According to SevenNet-l3i5 (machine-learned potential), Ti₂PdIrSiGe [No. 6] (superlattice with 1/1 periodicity) has a volume of 15 Å3/atom.

According to PET-OMat-S (machine-learned potential), Sc₄Hf₂TlIn [No. 123] (superlattice with 2/2 periodicity) has a volume of 23 Å3/atom.

At the r2SCAN meta-GGA level, Pb₂CdSnSe₄ [No. 10] shows a volume of 27 Å3/atom.

Measurements on Pt3Al (Pm-3m) find a = 3.876 Å (Cu3Au type). Measurements on Pt3Al (phase not stated) find a density of 17.453 g/cm³ (X-ray). According to r2SCAN meta-GGA, L12 Pt₃Al has a unit-cell parameter a of 3.891 Å, a mass per unit volume of 17.26 g/cc, an average distance from each atom to its closest neighbor of 2.751 Å and a mean separation ⟨d⟩ between aluminum and its 12 closest neighbors of 2.751 Å.

At the PET-OMat-S (machine-learned potential) level, Y3ZnN [P4/mmm] shows a volume of 21 Å3/atom.

According to DFT (PBEsol), LaPt₂Ga₂ [No. 129] has a N(E) within ~0.4 eV of E_F of 0.658 states/eV per atom.

At the MACE-MPA-0 (machine-learned potential) level, MgPb2SnSe2S2 [P21/m] (2 + 2 superlattice) shows a volume of 26 Å3/atom.

According to PET-OMat-S (machine-learned potential), HfCrCu6 [P4/mmm] (1 + 1 superlattice) has a G_H of 31.69 GPa, a polycrystalline Young's modulus (Hill) of 87.26 GPa, a ν (Hill average) of 0.377, a longitudinal sound speed in the polycrystalline material of 4.162 km/s, a polycrystalline transverse sound velocity of 1.851 km/s and a Debye temperature from elastic wave velocities of 259.7 K.

At the MS1 level, PNBrCl [No. 8] (superlattice with 1/1 periodicity) (remark: doubtful) shows a hole effective mass (harmonic mean over directions) of 2.841 m0.

At the r2SCAN meta-GGA level, Ba₂H₂O₂BrCl [No. 156] (superlattice with 1/1 periodicity) shows a ΔH_f of -2.3 eV atom⁻¹.

According to r2SCAN+D3(BJ), a two-dimensional crystal of In₂O (bilayer, 0° twist, In over deeper-lying In) has a calculated electronic band gap of 0.0 eV.

At the r2SCAN meta-GGA level, Sr₄SbBiO [No. 107] (remark: doubtful: two programs disagree under PBEsol) shows a ΔH_f of -1.8 eV atom⁻¹.

According to r2SCAN meta-GGA, BaAuAs [No. 194] has a volume of 28 Å3/atom.

At the HSEsol level, LaPtGe₂ [No. 63] shows a calculated electronic band gap of 0.0 eV.

According to mBEEF, Y₂TaNbO₈ [No. 82] (superlattice with 1/1 periodicity) has an onset of the high-absorption region (α ≥ 10/μm) of 4.744 eV, an optical reflectance for 589 nm light of 13.73 %, an optical constant n at 589 nm of 2.177, an optical extinction coefficient at a wavelength of 589 nm of 0.000, an optical constant n at 193 nm of 2.322 and an optical extinction coefficient at a wavelength of 193 nm of 0.732.

According to TASK, SrMgPH [No. 187] (remark: doubtful: the cell's symmetry or starting geometry may have kept it from a lower structure) has an average electron effective mass of 0.36 m0.